DFT results

## V_O+F near the SiO2/relaxed Si0.25Ge0.75(001) interface, 0.0 Å from interface 1 on the amorphous SiO2 side
HSE06 results
remark: one site in one model; shallow levels aren't counted; its depth differs with its charge
stable charge with the Fermi level at the VBM of Si0.25Ge0.75: 1 e
stable charge with the Fermi level at the CBM of Si0.25Ge0.75: -1 e